| crystal | case | theory | remark | transition level above valence band of Si (+1/0) [eV] | transition level above valence band of Si (0/-1) [eV] |
|---|---|---|---|---|---|
| H interstitial close to the Si(111)/SiO2 interface | 9.0 Å into Si from interface 2, 2 Si bonds at q = +1, 1 Si bonds at q = -1 | TASK | one site in one model; a metastable level in HSE06; the same calculation in HSE06 missed its lab check | 0.69 | 0.62 |